According to r2SCAN, Ca8CdTl2 [#12] has a formation energy from the elements of -0.33 eV/atom. According to r2SCAN, Mg3TiTa3N8 [R-3m] has a formation energy from the elements of -1.30 eV/atom. According to r2SCAN, EuAu2AlSi [#129] has a formation energy from the elements of -0.69 eV/atom. According to r2SCAN+rVV10, KPbCl3 [#63] has a formation energy from the elements of -1.78 eV/atom. According to r2SCAN, TiMoB3 [Cmcm] has a formation energy from the elements of -0.86 eV/atom. According to r2SCAN, Pd6PtAu [P4/mmm] has a formation energy from the elements of -0.04 eV/atom. At the r2SCAN level, Na2CuZnF6 [#14] shows a formation energy from the elements of -2.53 eV/atom. According to r2SCAN+rVV10, C14H12Ag2N2O4 [#15] has a formation energy from the elements of -0.22 eV/atom. At the r2SCAN level, Sc2Zn5In [#63] shows a formation energy from the elements of -0.32 eV/atom. At the r2SCAN level, Ga(IO3)3 [P63] shows a formation energy from the elements of -0.62 eV/atom. At the r2SCAN level, K3Ac(BO3)2 [#164] shows a formation energy from the elements of -2.63 eV/atom. According to r2SCAN+rVV10, Na3CePa2Se6 [#12] has a formation energy from the elements of -1.63 eV/atom. According to r2SCAN+U+rVV10, Cs3TlMn2Br8 [#164] has a formation energy from the elements of -1.52 eV/atom. According to r2SCAN, YHf5 [#189] has a formation energy from the elements of 0.07 eV/atom. At the r2SCAN level, Heusler Pd2HfAl [Fm-3m] shows a formation energy from the elements of -0.83 eV/atom. At the r2SCAN level, Li2PbO2 [#2] shows a formation energy from the elements of -1.64 eV/atom. At the r2SCAN level, YPdF5 [P-1] shows a formation energy from the elements of -3.05 eV/atom. At the r2SCAN level, ScMg2Pd3 [P4/mmm] shows a formation energy from the elements of -0.79 eV/atom. According to r2SCAN+U+rVV10, RbCoInCl6 [#5] has a formation energy from the elements of -1.48 eV/atom. According to r2SCAN+U, Sc4Np4O11 [#6] has a formation energy from the elements of -3.55 eV/atom. According to r2SCAN, V5ZnAl4 [#123] has a formation energy from the elements of -0.27 eV/atom. At the r2SCAN+rVV10 level, Tl2TeBr6 [#128] shows a formation energy from the elements of -0.68 eV/atom. At the r2SCAN level, Cu2AuSn4 [#166] shows a formation energy from the elements of -0.01 eV/atom. At the r2SCAN level, TmY2N3 [#164] shows a formation energy from the elements of -2.01 eV/atom. According to r2SCAN, Sc4CoNi2Rh [#166] has a formation energy from the elements of -0.57 eV/atom. At the r2SCAN+rVV10 level, Tl2SbOF5 [#107] shows a formation energy from the elements of -2.12 eV/atom. At the r2SCAN level, CaLa2Al2 [#65] shows a formation energy from the elements of -0.32 eV/atom. According to r2SCAN, CrAuSn4 [#124] has a formation energy from the elements of 0.04 eV/atom. At the r2SCAN+U level, FeOF [P42/m] shows a formation energy from the elements of -2.12 eV/atom. At the r2SCAN level, CaCuF6 [#12] shows a formation energy from the elements of -2.37 eV/atom. At the r2SCAN level, La3PtAu2 [#71] shows a formation energy from the elements of -0.96 eV/atom. According to r2SCAN+U, RaPu(PO4)2 [#15] has a formation energy from the elements of -3.12 eV/atom.